DFT results

rhombohedral Hg1 O2 Sr1 (No. 166), n-type conduction
functional: r2SCAN + spin-orbit coupling
Seebeck coefficient at 900 K (doping 1e+18 per cm³): -685 μV/K
Seebeck coefficient at 900 K (doping 1e+19 per cm³): -488 μV/K
Seebeck coefficient at 900 K (doping 1e+20 per cm³): -303 μV/K
Seebeck coefficient at 900 K (doping 1e+21 per cm³): -161 μV/K

monoclinic F1 O4 Sb3 (No. 14), n-type conduction
functional: r2SCAN + spin-orbit coupling
Seebeck coefficient at 900 K (doping 1e+18 per cm³): -716 μV/K
Seebeck coefficient at 900 K (doping 1e+19 per cm³): -517 μV/K
Seebeck coefficient at 900 K (doping 1e+20 per cm³): -321 μV/K
Seebeck coefficient at 900 K (doping 1e+21 per cm³): -144 μV/K

monoclinic Al2 S2 Se2 Zn1 (No. 5), n-type conduction
functional: r2SCAN + spin-orbit coupling
Seebeck coefficient at 900 K (doping 1e+18 per cm³): -536 μV/K
Seebeck coefficient at 900 K (doping 1e+19 per cm³): -343 μV/K
Seebeck coefficient at 900 K (doping 1e+20 per cm³): -188 μV/K
Seebeck coefficient at 900 K (doping 1e+21 per cm³): -100 μV/K

tetragonal Al2 Ge1 O1 (No. 122), n-type conduction
functional: HSE06 + spin-orbit coupling
Seebeck coefficient at 900 K (doping 1e+18 per cm³): 10 μV/K
Seebeck coefficient at 900 K (doping 1e+19 per cm³): 8 μV/K
Seebeck coefficient at 900 K (doping 1e+20 per cm³): -20 μV/K
Seebeck coefficient at 900 K (doping 1e+21 per cm³): -47 μV/K

trigonal Mo2 Te6 W1 (No. 156), n-type conduction
functional: r2SCAN + spin-orbit coupling
remark: The undoped crystal's own electrons and holes change the coefficient by 10 μV/K or more up to 10¹⁸ per cm³ at 600 K and up to 10¹⁹ at 900 K, and the second set's often at heavier doping and lower temperature too. Those values hang on the gap, and on giving electrons and holes the same relaxation time. r2SCAN usually makes a gap too narrow. HSE06 gives these bands a gap of 0.87 eV
Seebeck coefficient at 900 K (doping 1e+18 per cm³): -108 μV/K
Seebeck coefficient at 900 K (doping 1e+19 per cm³): -458 μV/K
Seebeck coefficient at 900 K (doping 1e+20 per cm³): -350 μV/K
Seebeck coefficient at 900 K (doping 1e+21 per cm³): -162 μV/K

CaAg2O4 (I41/a), electrons
functional: r2SCAN + spin-orbit coupling
remark: The undoped crystal's own electrons and holes change the coefficient by 10 μV/K or more up to 10¹⁸ per cm³ at 900 K, and the second set's often at heavier doping and lower temperature too. Those values hang on the gap, and on giving electrons and holes the same relaxation time. r2SCAN usually makes a gap too narrow. HSE06 gives these bands a gap of 2.48 eV
Seebeck coefficient at 900 K (doping 1e+18 per cm³): -677 μV/K
Seebeck coefficient at 900 K (doping 1e+19 per cm³): -522 μV/K
Seebeck coefficient at 900 K (doping 1e+20 per cm³): -325 μV/K
Seebeck coefficient at 900 K (doping 1e+21 per cm³): -138 μV/K

K2ZnH4 (Pnma), electrons
functional: r2SCAN + spin-orbit coupling
Seebeck coefficient at 900 K (doping 1e+18 per cm³): -715 μV/K
Seebeck coefficient at 900 K (doping 1e+19 per cm³): -516 μV/K
Seebeck coefficient at 900 K (doping 1e+20 per cm³): -319 μV/K
Seebeck coefficient at 900 K (doping 1e+21 per cm³): -130 μV/K

monoclinic F7 In1 Sr2 (No. 14), hole transport
functional: HSE06 + spin-orbit coupling
remark: The holes are so heavy that they may hop rather than move in bands, which the calculation assumes
Seebeck coefficient at 900 K (doping 1e+18 per cm³): 918 μV/K
Seebeck coefficient at 900 K (doping 1e+19 per cm³): 720 μV/K
Seebeck coefficient at 900 K (doping 1e+20 per cm³): 522 μV/K
Seebeck coefficient at 900 K (doping 1e+21 per cm³): 325 μV/K

Hg(NH2)Cl (Pmma), electrons
functional: HSE06 + spin-orbit coupling
Seebeck coefficient at 900 K (doping 1e+18 per cm³): -565 μV/K
Seebeck coefficient at 900 K (doping 1e+19 per cm³): -367 μV/K
Seebeck coefficient at 900 K (doping 1e+20 per cm³): -180 μV/K

CuAu-type copper indium sulfide, n-type conduction
functional: r2SCAN + spin-orbit coupling
remark: The undoped crystal's own electrons and holes change the coefficient by 10 μV/K or more up to 10¹⁸ per cm³ at 600 K and up to 10¹⁹ at 900 K, and the second set's often at heavier doping and lower temperature too. Those values hang on the gap, and on giving electrons and holes the same relaxation time. r2SCAN usually makes a gap too narrow. HSE06 gives these bands a gap of 1.12 eV
Seebeck coefficient at 900 K (doping 1e+18 per cm³): -127 μV/K
Seebeck coefficient at 900 K (doping 1e+19 per cm³): -150 μV/K
Seebeck coefficient at 900 K (doping 1e+20 per cm³): -79 μV/K

benitoite-type KCaP3O9, hole transport
functional: HSE06 + spin-orbit coupling
Seebeck coefficient at 900 K (doping 1e+18 per cm³): 795 μV/K
Seebeck coefficient at 900 K (doping 1e+19 per cm³): 597 μV/K
Seebeck coefficient at 900 K (doping 1e+20 per cm³): 398 μV/K
Seebeck coefficient at 900 K (doping 1e+21 per cm³): 198 μV/K

rhombohedral B6 Ca1 O18 Sn1 Sr6 (No. 148), hole transport
functional: r2SCAN + spin-orbit coupling
remark: The holes are so heavy that they may hop rather than move in bands, which the calculation assumes
Seebeck coefficient at 900 K (doping 1e+18 per cm³): 871 μV/K
Seebeck coefficient at 900 K (doping 1e+19 per cm³): 673 μV/K
Seebeck coefficient at 900 K (doping 1e+20 per cm³): 474 μV/K
Seebeck coefficient at 900 K (doping 1e+21 per cm³): 275 μV/K

Bi3InS6 (R3m), electrons
functional: HSE06 + spin-orbit coupling
Seebeck coefficient at 900 K (doping 1e+18 per cm³): -438 μV/K
Seebeck coefficient at 900 K (doping 1e+19 per cm³): -288 μV/K
Seebeck coefficient at 900 K (doping 1e+20 per cm³): -113 μV/K

TlInS2 (R-3m), holes
functional: HSE06 + spin-orbit coupling
Seebeck coefficient at 900 K (doping 1e+18 per cm³): 585 μV/K
Seebeck coefficient at 900 K (doping 1e+19 per cm³): 394 μV/K
Seebeck coefficient at 900 K (doping 1e+20 per cm³): 204 μV/K
Seebeck coefficient at 900 K (doping 1e+21 per cm³): 87 μV/K

triclinic Mg1 Mo3 S4 (No. 2), n-type conduction
functional: r2SCAN + spin-orbit coupling
remark: The undoped crystal's own electrons and holes change the coefficient by 10 μV/K or more up to 10¹⁸ per cm³ at 900 K, and the second set's often at heavier doping and lower temperature too. Those values hang on the gap, and on giving electrons and holes the same relaxation time. r2SCAN usually makes a gap too narrow. HSE06 gives these bands a gap of 1.89 eV
Seebeck coefficient at 900 K (doping 1e+18 per cm³): -719 μV/K
Seebeck coefficient at 900 K (doping 1e+19 per cm³): -548 μV/K
Seebeck coefficient at 900 K (doping 1e+20 per cm³): -351 μV/K
Seebeck coefficient at 900 K (doping 1e+21 per cm³): -157 μV/K

orthorhombic In4 Ir1 Sr1 (No. 51), n-type conduction
functional: HSE06 + spin-orbit coupling
Seebeck coefficient at 900 K (doping 1e+18 per cm³): 6 μV/K
Seebeck coefficient at 900 K (doping 1e+19 per cm³): 6 μV/K
Seebeck coefficient at 900 K (doping 1e+20 per cm³): 6 μV/K
Seebeck coefficient at 900 K (doping 1e+21 per cm³): 7 μV/K